Simulation summary

ZrSi/AlP(001) metal-semiconductor junction
functional: r2SCAN meta-GGA
interfacial energy per unit area (γ_int): 1.16 J m⁻²

Y3Si5 on Cd2SeTe(001)
functional: r2SCAN meta-GGA
interfacial energy per unit area (γ_int): -0.340 J m⁻²